1. Li4Sb3Br3 (Cm): PET-OMAD-S (machine-learned potential) (remark: without LO-TO splitting) maximum zone-center phonon frequency (no LO-TO splitting) 417 cm^-1
2. InGaScAlO6 (Cm), +1.5% uniaxial strain along [010]: LDA (remark: doubtful: it includes the strain energy of another functional's geometry) strain energy per atom 4.102 meV atom⁻¹
3. MoTe4Ti (P-6m2, No. 187), under biaxial strain of +1.2% in the (0001) plane: rVV10 volume per atom 28.0 Å3/atom
4. Mg2SeS (P4/mmm): GW (G0W0@LDA) theoretical Eg (direct) 3.559 eV
5. ordered Cs0.25K0.75HgSb (P2/m, No. 10), uniaxial strain ∥ [100]: +3%: PBE uniaxial stress (tension positive) 1.151 GPa
6. CuInS2 (copper indium sulfide) (P3m1, No. 156): PET-MAD-S 1.6 (machine-learned potential) min. optical phonon freq. at Γ (imag. as negative) 37.67 cm^-1
7. BiSb3Se2Te4 (Cm, No. 8), uniaxial strain ∥ [010]: +1.5%: PET-MAD-S 1.6+D3(BJ) (machine-learned potential) volume per atom 31.5 Å3/atom
8. Al2O6SnSr (R32, No. 155): PBEsol (remark: doubtful) hole effective mass (harmonic mean over directions) 2.236 m_0